Computed values

With PBEsol, we obtain for PdPtRb4C4 (No. 164) (remark: without LO-TO splitting) a highest Γ-point phonon frequency of 1825 cm^-1.
With rev-vdW-DF2, we obtain for Cu2Pb3CdO6 (No. 99) a density ρ of 8.389 g cm⁻³, an avg. NN distance rNN of 2.149 Å, a lattice parameter a of 3.942 Å, a cell length c of 12.19 Å and a mean bond length between the Pb site and its 4 nearest neighbours of 2.347 Å.